PBE predicts that InGaAsSb (112̄0) (space group R3m) (d_slab = 6.6 Å) has a computed energy band gap of 0.22 eV.
PBE predicts that a (100)-oriented surface of barium telluride BaTe₃ (space group P4̄2₁m) (d_slab = 7.9 Å) has an electron affinity (EA) of 3.35 eV.
PBE gives a gallium dopant on an aluminum site in Ti₄AlC₂Sb (space group P6̄m2) (substitution level 1/4) (remark: doubtful: it includes the strain energy of another functional's geometry) a substitutional energy of -0.20 eV.
PET-OMAD-S (machine-learned potential) gives Lu₂SeS (space group P4/mmm) a mixing enthalpy with respect to Fm3̄m LuS and Fm3̄m LuSe of 22.64 meV per atom.
HSE06 gives Na₃LiAgCl₃Br₂ (100) (space group Imm2) (d_slab = 7.9 Å) a computed energy band gap of 3.97 eV.
LDA predicts that a (010)-oriented surface of scandium niobium silicide ScNbSi₂ (space group Pmn2₁) (d_slab = 6.9 Å) (remark: doubtful: it includes the strain energy of another functional's geometry) has a γ_surf of 2.03 J/m².
LDA predicts that the aluminum indium gallium oxide Al₂InGaO₆ (space group R3) has a CBM effective mass of 0.33 m0.
PBE predicts that the (100) surface of IrCoGeSi (space group P21) (13.9 Å film) has a density of states within about 0.2 eV of the Fermi energy of 0.694 states/eV per atom.
LDA gives a neutral missing germanium atom (next to 1 Si and 3 Sn) in SnSiGe₂ (space group R3m) (28 atoms per supercell) a density of states within about 0.4 eV of the Fermi energy of 0.229 states/eV per atom.
r2SCAN predicts that an aluminum dopant on a zinc site in Mg₂Zn₂SiGeS₈ (space group C2/m) (substitution level 1/4) has a unit cell dimension a of 12.54 Å, a b of 7.238 Å, a cell parameter along the c axis of 7.210 Å, an average bond length at the dopant site (6 nearest neighbors) of 2.430 Å and a per-atom volume change ΔV/V0 of -0.219 %.
PBEsol predicts that an yttrium dopant on a magnesium site (site 1 of 2) in magnesium zinc oxide MgZn₂O₃ (space group P3m1) (substitution level 1/6) has a substitutional energy of -0.55 eV.
r²SCAN+D3(BJ)-ATM gives a lanthanum dopant on a thorium site in thorium copper silicide ThCu₂Si₂ (space group I4/mmm) (substitution level 1/5) a density of states within about 0.4 eV of the Fermi energy of 0.246 states/eV per atom.
r2SCAN predicts that hexagonal NiSe (101̄0) (space group P6₃/mmc) (d_slab = 15.8 Å) has a γ_surf of 0.54 J/m².
MEAM (force field) predicts that the (110) surface of Ti (space group Fm-3m) (18.6 Å film) has a γ_surf of 2.27 J/m². In experiments on Ti (P63/mmc), the mean surface energy is 1.7 J/m².
r2SCAN predicts that half-Heusler ScPdSb has a unit cell dimension a of 6.342 Å.
PBEsol predicts that the (110) surface of Rb2NiF6 (space group Fm-3m) (8.9 Å film) has a γ_surf of 0.19 J/m².